DFT results

Q: What does ωB97M-V//ωB97X-D3(BJ) give for the gas-phase dissociation W(NtBu)2⁻ → W(NtBu)⁻ + NtBu (remark: not checked against measurements)?
A: The dissociation energy at 0 K is 5.94 eV.

Q: What does ωB97M-V//ωB97X-D3(BJ) give for the gas-phase dissociation GeF(NH2)3⁻ → GeF(NH2)2 + NH2⁻ (remark: not checked against measurements; the ion is at best metastable)?
A: The dissociation energy at 0 K is 2.66 eV.

Task: estimate the ωB97M-V//ωB97X-D3(BJ) result for the gas-phase dissociation VOBr2⁺ → VBr2 + O⁺ (remark: not checked against measurements; unsure, as CCSD(T) disagrees).
Answer: dissociation energy at 0 K 9.36 eV

Q: What does ωB97M-V//ωB97X-D3(BJ) give for the gas-phase dissociation MoH2Cl⁺ (rearranged) → MoHCl⁺ (rearranged) + H (remark: not checked against measurements)?
A: The dissociation energy at 0 K is 2.47 eV.

Task: estimate the ωB97M-V//ωB97X-D3(BJ) result for the gas-phase dissociation n-Si4H10⁻ → SiH3SiH2SiH2SiH2⁻ + H (parent molecule: tetrasilane) (remark: not checked against measurements).
Answer: dissociation energy at 0 K 1.72 eV

Task: estimate the ωB97M-V//ωB97X-D3(BJ) result for the gas-phase dissociation BF3(OH2)⁺ (in loosely held pieces) → BF3⁺ + H2O (remark: not checked against measurements; unsure, as CCSD(T) disagrees).
Answer: dissociation energy at 0 K 3.42 eV

Q: What does ωB97M-V//ωB97X-D3(BJ) give for the dissociation of GeCl₃(NSi₂H₆)⁻ into GeCl₂(NSi₂H₆)⁻ and Cl in the gas phase (remark: not checked against measurements)?
A: The dissociation energy at 0 K is 1.97 eV.

Q: What does ωB97M-V//ωB97X-D3(BJ) give for the gas-phase dissociation BF3(thf)⁺ (in loosely held pieces) → BF3 + THF⁺ (thf: tetrahydrofuran) (remark: not checked against measurements)?
A: The dissociation energy at 0 K is 0.17 eV.